When a tantalum interstitial defect (Ta_i) in cubic ordered AlSb0.75As0.25 [P-43m, #215] (chemically ordered alloy) is calculated with DD-RSH-CAM (remark: a lower state may be missing; this method missed its lab check), the highest stable charge is 2 e and the lowest stable charge is 0.00 e. When a rhodium atom occupying a barium lattice site (Rh_Ba) in rhombohedral BaTiO3 is calculated with r2SCAN with HSE06 band edges (remark: a further charge may be stable), the highest stable charge is 3 e and the lowest stable charge is -1 e. We ran r2SCAN with HSE06 band edges on a vanadium atom occupying an aluminum lattice site in YAG (Y3Al5O12) (Wyckoff 16a site, 6-fold coordinated by O, mean neighbour distance 1.92 Å) (remark: this method missed its lab check) and found that its highest stable charge is 2 e and its lowest stable charge is -1 e. We ran HSE on a cobalt atom occupying a bismuth lattice site (Co_Bi) in rhombohedral Bi2Te3 [R-3m, #166] (remark: a further charge may be stable; this method missed its lab check) and found that its highest stable charge is 0.00 e and its lowest stable charge is -1 e. When a scandium atom occupying a boron lattice site (Sc_B) in c-BP is calculated with r2SCAN with HSE06 band edges, the highest stable charge is 2 e and the lowest stable charge is 0.00 e. We ran DD-RSH-CAM on a cobalt atom occupying a zinc lattice site (Co_Zn) in orthorhombic ordered Mg0.5Zn0.5O [Pmc21, #26] (chemically ordered alloy) (remark: a charge may not be stable; a further charge may be stable; this method missed its lab check) and found that its highest stable charge is 2 e. We ran r2SCAN with HSE06 band edges on a selenium atom occupying an oxygen lattice site (Se_O) in zircon-type ZrSiO4 (remark: a further charge may be stable) and found that its highest stable charge is 6 e and its lowest stable charge is 0.00 e. When Se on N's site in Si2CN4 [Aea2] (on the 8b site with 1 C neighbours at a mean 1.21 Å) is calculated with r2SCAN with HSE06 band edges (remark: this method missed its lab check), the highest stable charge is 1 e and the lowest stable charge is -1 e. When a palladium interstitial defect (Pd_i) in trigonal Te [P3121, #152] is calculated with r2SCAN+rVV10 with HSE06 band edges (remark: a lower state may be missing; a further charge may be stable; a charge may not be stable; this method missed its lab check), the highest stable charge is 2 e and the lowest stable charge is 0.00 e. When an aluminum atom occupying a cadmium lattice site (Al_Cd) in CdTe is calculated with HSE (remark: this method missed its lab check), the highest stable charge is 1 e and the lowest stable charge is 0.00 e. When a nitrogen interstitial defect (N_i) in monoclinic BiSbTe3 [P2/m, #10] (chemically ordered alloy) is calculated with DD-RSH-CAM (remark: a lower state may be missing; a further charge may be stable; this method missed its lab check), the highest stable charge is 0.00 e and the lowest stable charge is -1 e. When a tin atom occupying a selenium lattice site (Sn_Se) in rock-salt PbSe is calculated with DD-RSH-CAM (remark: a further charge may be stable; a charge may not be stable; this method missed its lab check), the highest stable charge is 4 e. We ran HSE on a cadmium atom occupying an aluminum lattice site (Cd_Al) in tetragonal ordered AlSb0.5As0.5 [P-4m2, #115] (chemically ordered alloy) (remark: a further charge may be stable; not checked against measurements) and found that its highest stable charge is 0.00 e and its lowest stable charge is -1 e. When Rh on Mg's site in Mg3CdTe4 [P-43m] (an ordered alloy) is calculated with r2SCAN+rVV10 with HSE06 band edges (remark: a charge may not be stable), the highest stable charge is 2 e.